DFT results

At the scalar-relativistic CCSD(T) level, an isolated pair of neutral Be and Ru atoms (lowest electronic state found, relative to the separate atoms) (remark: not checked against measurements) shows an interaction energy at a separation of 0.9 Å of 46.78 eV, an interaction energy at a separation of 1 Å of 28.28 eV, an interaction energy at a separation of 1.1 Å of 17.36 eV, an interaction energy at a separation of 1.2 Å of 10.43 eV, an interaction energy at a separation of 1.3 Å of 5.780 eV and an interaction energy at a separation of 1.4 Å of 2.630 eV.
At the scalar-relativistic r²SCAN level, an isolated neutral Ag–Lu atom pair (lowest electronic state found, relative to the separated-atom limit) (remark: not checked against measurements) shows an interaction energy at a separation of 0.9 Å of 379.8 eV, an interaction energy at a separation of 1 Å of 230.7 eV, an interaction energy at a separation of 1.1 Å of 143.8 eV, an interaction energy at a separation of 1.2 Å of 91.22 eV, an interaction energy at a separation of 1.3 Å of 58.41 eV and an interaction energy at a separation of 1.4 Å of 37.49 eV.
According to scalar-relativistic CCSD(T), an isolated pair of neutral Rb and Lu atoms (lowest electronic state found, relative to the separate atoms) (remark: not checked against measurements) has an interaction energy at a separation of 1 Å of 219.3 eV, an interaction energy at a separation of 1.1 Å of 145.1 eV, an interaction energy at a separation of 1.2 Å of 97.16 eV, an interaction energy at a separation of 1.3 Å of 66.33 eV, an interaction energy at a separation of 1.4 Å of 46.20 eV and an interaction energy at a separation of 1.5 Å of 32.72 eV.
According to scalar-relativistic LDA, an isolated neutral Ne–Bi atom pair (lowest electronic state found, relative to the separated-atom limit) (remark: not checked against measurements; lacks spin-orbit coupling, which matters here) has an interaction energy at a separation of 0.9 Å of 170.1 eV, an interaction energy at a separation of 1 Å of 108.9 eV, an interaction energy at a separation of 1.1 Å of 69.22 eV, an interaction energy at a separation of 1.2 Å of 44.20 eV, an interaction energy at a separation of 1.3 Å of 28.47 eV and an interaction energy at a separation of 1.4 Å of 18.54 eV.
According to scalar-relativistic PBE0, an isolated neutral Ti–Ga atom pair (lowest electronic state found, relative to the separated-atom limit) (remark: not checked against measurements) has an interaction energy at a separation of 0.25 Å of 7469.0 eV, an interaction energy at a separation of 0.3 Å of 4831.0 eV, an interaction energy at a separation of 0.35 Å of 3304.6 eV, an interaction energy at a separation of 0.4 Å of 2361.9 eV, an interaction energy at a separation of 0.45 Å of 1672.2 eV and an interaction energy at a separation of 0.5 Å of 1181.2 eV.
According to scalar-relativistic Hartree-Fock, an isolated neutral K–Ag atom pair (lowest electronic state found, relative to the separated-atom limit) (remark: not checked against measurements) has an interaction energy at a separation of 1.2 Å of 58.03 eV, an interaction energy at a separation of 1.3 Å of 39.72 eV, an interaction energy at a separation of 1.4 Å of 27.38 eV, an interaction energy at a separation of 1.5 Å of 19.00 eV, an interaction energy at a separation of 1.6 Å of 13.29 eV and an interaction energy at a separation of 1.8 Å of 6.677 eV.
At the scalar-relativistic CCSD(T) level, an isolated neutral Cs–Os atom pair (lowest electronic state found, relative to the separated-atom limit) (remark: not checked against measurements) shows an interaction energy at a separation of 0.45 Å of 6116.1 eV, an interaction energy at a separation of 0.5 Å of 4406.8 eV, an interaction energy at a separation of 0.6 Å of 2453.1 eV, an interaction energy at a separation of 0.7 Å of 1419.8 eV, an interaction energy at a separation of 0.8 Å of 847.8 eV and an interaction energy at a separation of 0.9 Å of 527.3 eV.
At the scalar-relativistic PBE0 level, an isolated neutral F–Rh atom pair (lowest electronic state found, relative to the separated-atom limit) (remark: not checked against measurements) shows an interaction energy at a separation of 0.2 Å of 7651.4 eV, an interaction energy at a separation of 0.25 Å of 4741.2 eV, an interaction energy at a separation of 0.3 Å of 3083.6 eV, an interaction energy at a separation of 0.35 Å of 2104.1 eV, an interaction energy at a separation of 0.4 Å of 1497.1 eV and an interaction energy at a separation of 0.45 Å of 1094.7 eV.
At the scalar-relativistic LDA level, an isolated neutral C–Pb atom pair (lowest electronic state found, relative to the separated-atom limit) (remark: not checked against measurements; lacks spin-orbit coupling, which matters here) shows an interaction energy at a separation of 1.4 Å of 5.112 eV, an interaction energy at a separation of 1.5 Å of 1.329 eV, an interaction energy at a separation of 1.6 Å of -0.965 eV, an interaction energy at a separation of 1.8 Å of -3.222 eV and an interaction energy at a separation of 2 Å of -4.013 eV.
According to scalar-relativistic r²SCAN, an isolated neutral Si–Cl atom pair (lowest electronic state found, relative to the separated-atom limit) (remark: not checked against measurements) has an interaction energy at a separation of 1.5 Å of 2.554 eV, an interaction energy at a separation of 1.6 Å of -0.584 eV and an interaction energy at a separation of 1.8 Å of -3.616 eV.
According to scalar-relativistic MP2, an isolated neutral Ar–Xe atom pair (lowest electronic state found, relative to the separated-atom limit) (remark: the same calculation in r2SCAN missed its lab check on noble gases' repulsion below 80 eV) has an interaction energy at a separation of 1.5 Å of 36.11 eV, an interaction energy at a separation of 1.6 Å of 27.27 eV, an interaction energy at a separation of 1.8 Å of 15.75 eV, an interaction energy at a separation of 2 Å of 8.924 eV, an interaction energy at a separation of 2.2 Å of 4.931 eV and an interaction energy at a separation of 2.4 Å of 2.649 eV.
According to scalar-relativistic PBE0, an isolated pair of neutral Ge and Nb atoms (lowest electronic state found, relative to the separate atoms) (remark: not checked against measurements) has an interaction energy at a separation of 0.7 Å of 614.5 eV, an interaction energy at a separation of 0.8 Å of 368.8 eV, an interaction energy at a separation of 0.9 Å of 232.4 eV, an interaction energy at a separation of 1 Å of 149.8 eV, an interaction energy at a separation of 1.1 Å of 97.25 eV and an interaction energy at a separation of 1.2 Å of 62.83 eV.
According to scalar-relativistic ωB97M-V, an isolated neutral Y–Te atom pair (lowest electronic state found, relative to the separated-atom limit) (remark: not checked against measurements) has an interaction energy at a separation of 0.35 Å of 8065.8 eV, an interaction energy at a separation of 0.4 Å of 5541.0 eV, an interaction energy at a separation of 0.45 Å of 3950.5 eV, an interaction energy at a separation of 0.5 Å of 2924.5 eV, an interaction energy at a separation of 0.6 Å of 1700.0 eV and an interaction energy at a separation of 0.7 Å of 1011.0 eV.
According to scalar-relativistic r²SCAN, an isolated pair of neutral Na and S atoms (lowest electronic state found, relative to the separate atoms) (remark: not checked against measurements) has an interaction energy at a separation of 0.4 Å of 849.9 eV, an interaction energy at a separation of 0.45 Å of 651.8 eV, an interaction energy at a separation of 0.5 Å of 502.6 eV, an interaction energy at a separation of 0.6 Å of 283.5 eV, an interaction energy at a separation of 0.7 Å of 163.9 eV and an interaction energy at a separation of 0.8 Å of 99.16 eV.
At the scalar-relativistic CCSD(T) level, an isolated neutral Mg–Re atom pair (lowest electronic state found, relative to the separated-atom limit) (remark: not checked against measurements; lacks spin-orbit coupling, which matters here; less sure, as one determinant describes the pair poorly) shows an interaction energy at a separation of 2.4 Å of 0.852 eV and an interaction energy at a separation of 2.6 Å of 0.365 eV.
At the scalar-relativistic CCSD(T) level, an isolated neutral Ag–Cs atom pair (lowest electronic state found, relative to the separated-atom limit) (remark: not checked against measurements) shows an interaction energy at a separation of 0.45 Å of 4757.2 eV, an interaction energy at a separation of 0.5 Å of 3526.4 eV, an interaction energy at a separation of 0.6 Å of 1993.4 eV, an interaction energy at a separation of 0.7 Å of 1165.7 eV, an interaction energy at a separation of 0.8 Å of 728.4 eV and an interaction energy at a separation of 0.9 Å of 463.8 eV.
According to scalar-relativistic PBE0, the Zr–Zr pair (neutral atoms, isolated) (lowest electronic state found, relative to the separated-atom limit) (remark: not checked against measurements) has an interaction energy at a separation of 0.8 Å of 491.2 eV, an interaction energy at a separation of 0.9 Å of 309.3 eV, an interaction energy at a separation of 1 Å of 195.7 eV, an interaction energy at a separation of 1.1 Å of 123.2 eV, an interaction energy at a separation of 1.2 Å of 77.89 eV and an interaction energy at a separation of 1.3 Å of 48.34 eV.
According to scalar-relativistic PBE0, an isolated neutral Na–Cd atom pair (lowest electronic state found, relative to the separated-atom limit) (remark: not checked against measurements) has an interaction energy at a separation of 1.1 Å of 61.87 eV, an interaction energy at a separation of 1.2 Å of 40.18 eV, an interaction energy at a separation of 1.3 Å of 26.60 eV, an interaction energy at a separation of 1.4 Å of 18.05 eV, an interaction energy at a separation of 1.5 Å of 12.52 eV and an interaction energy at a separation of 1.6 Å of 8.851 eV.
At the scalar-relativistic LDA level, an isolated pair of neutral Sc and Te atoms (lowest electronic state found, relative to the separate atoms) (remark: not checked against measurements) shows an interaction energy at a separation of 2 Å of -1.964 eV and an interaction energy at a separation of 2.2 Å of -4.193 eV.
According to scalar-relativistic Hartree-Fock, an isolated neutral Mo–Tc atom pair (lowest electronic state found, relative to the separated-atom limit) (remark: not checked against measurements) has an interaction energy at a separation of 1.3 Å of 41.06 eV, an interaction energy at a separation of 1.4 Å of 25.20 eV, an interaction energy at a separation of 1.5 Å of 15.88 eV, an interaction energy at a separation of 1.6 Å of 10.41 eV, an interaction energy at a separation of 1.8 Å of 5.448 eV and an interaction energy at a separation of 2 Å of 3.336 eV.
At the scalar-relativistic LDA level, an isolated neutral Co–Rh atom pair (lowest electronic state found, relative to the separated-atom limit) (remark: not checked against measurements) shows an interaction energy at a separation of 0.7 Å of 542.4 eV, an interaction energy at a separation of 0.8 Å of 306.0 eV, an interaction energy at a separation of 0.9 Å of 178.8 eV, an interaction energy at a separation of 1 Å of 105.8 eV, an interaction energy at a separation of 1.1 Å of 62.11 eV and an interaction energy at a separation of 1.2 Å of 35.48 eV.
According to scalar-relativistic MP2, an isolated neutral Na–Pt atom pair (lowest electronic state found, relative to the separated-atom limit) (remark: not checked against measurements; less sure, as one determinant describes the pair poorly) has an interaction energy at a separation of 0.8 Å of 254.5 eV.
According to scalar-relativistic Hartree-Fock, an isolated neutral Ti–Ni atom pair (lowest electronic state found, relative to the separated-atom limit) (remark: not checked against measurements) has an interaction energy at a separation of 0.5 Å of 1089.5 eV, an interaction energy at a separation of 0.6 Å of 553.3 eV, an interaction energy at a separation of 0.7 Å of 301.9 eV, an interaction energy at a separation of 0.8 Å of 176.6 eV, an interaction energy at a separation of 0.9 Å of 108.2 eV and an interaction energy at a separation of 1 Å of 67.52 eV.
According to scalar-relativistic Hartree-Fock, an isolated neutral W–Ir atom pair (lowest electronic state found, relative to the separated-atom limit) (remark: not checked against measurements; lacks spin-orbit coupling, which matters here) has an interaction energy at a separation of 1.8 Å of 5.339 eV and an interaction energy at a separation of 2 Å of 2.320 eV.
According to scalar-relativistic PBE0, an isolated neutral Cu–Kr atom pair (lowest electronic state found, relative to the separated-atom limit) (remark: not checked against measurements) has an interaction energy at a separation of 2 Å of 1.284 eV, an interaction energy at a separation of 2.2 Å of 0.575 eV, an interaction energy at a separation of 2.4 Å of 0.285 eV and an interaction energy at a separation of 2.6 Å of 0.154 eV.
According to scalar-relativistic CCSD(T), an isolated neutral As–Se atom pair (lowest electronic state found, relative to the separated-atom limit) (remark: not checked against measurements) has an interaction energy at a separation of 1.3 Å of 32.47 eV, an interaction energy at a separation of 1.4 Å of 19.60 eV, an interaction energy at a separation of 1.5 Å of 10.94 eV, an interaction energy at a separation of 1.6 Å of 5.211 eV, an interaction energy at a separation of 1.8 Å of -0.811 eV and an interaction energy at a separation of 2 Å of -2.853 eV.
According to scalar-relativistic LDA, an isolated neutral H–Te atom pair (lowest electronic state found, relative to the separated-atom limit) (remark: not checked against measurements) has an interaction energy at a separation of 0.6 Å of 72.41 eV, an interaction energy at a separation of 0.7 Å of 43.98 eV, an interaction energy at a separation of 0.8 Å of 26.47 eV, an interaction energy at a separation of 0.9 Å of 15.23 eV, an interaction energy at a separation of 1 Å of 7.953 eV and an interaction energy at a separation of 1.1 Å of 3.266 eV.
According to scalar-relativistic Hartree-Fock, an isolated neutral Cu–W atom pair (lowest electronic state found, relative to the separated-atom limit) (remark: not checked against measurements) has an interaction energy at a separation of 0.35 Å of 7594.9 eV, an interaction energy at a separation of 0.4 Å of 5112.3 eV, an interaction energy at a separation of 0.45 Å of 3567.7 eV, an interaction energy at a separation of 0.5 Å of 2558.1 eV, an interaction energy at a separation of 0.6 Å of 1366.5 eV and an interaction energy at a separation of 0.7 Å of 738.4 eV.
According to scalar-relativistic ωB97M-V, an isolated neutral Zn–I atom pair (lowest electronic state found, relative to the separated-atom limit) (remark: not checked against measurements) has an interaction energy at a separation of 0.7 Å of 753.9 eV, an interaction energy at a separation of 0.8 Å of 458.4 eV, an interaction energy at a separation of 0.9 Å of 278.8 eV, an interaction energy at a separation of 1 Å of 171.6 eV, an interaction energy at a separation of 1.1 Å of 107.9 eV and an interaction energy at a separation of 1.2 Å of 69.25 eV.
According to scalar-relativistic r²SCAN, an isolated pair of neutral Ar and Re atoms (lowest electronic state found, relative to the separate atoms) (remark: not checked against measurements; lacks spin-orbit coupling, which matters here) has an interaction energy at a separation of 1 Å of 141.6 eV, an interaction energy at a separation of 1.1 Å of 91.65 eV, an interaction energy at a separation of 1.2 Å of 60.46 eV, an interaction energy at a separation of 1.3 Å of 40.20 eV, an interaction energy at a separation of 1.4 Å of 26.90 eV and an interaction energy at a separation of 1.5 Å of 18.12 eV.
According to scalar-relativistic MP2, an isolated neutral Pd–Xe atom pair (lowest electronic state found, relative to the separated-atom limit) (remark: not checked against measurements; less sure, as one determinant describes the pair poorly) has an interaction energy at a separation of 0.8 Å of 695.5 eV and an interaction energy at a separation of 0.9 Å of 444.2 eV.
According to scalar-relativistic r²SCAN, an isolated neutral H–Ar atom pair (lowest electronic state found, relative to the separated-atom limit) (remark: not checked against measurements) has an interaction energy at a separation of 0.05 Å of 3726.9 eV, an interaction energy at a separation of 0.07 Å of 2390.8 eV, an interaction energy at a separation of 0.1 Å of 1433.3 eV, an interaction energy at a separation of 0.125 Å of 1014.0 eV, an interaction energy at a separation of 0.15 Å of 753.6 eV and an interaction energy at a separation of 0.2 Å of 463.3 eV.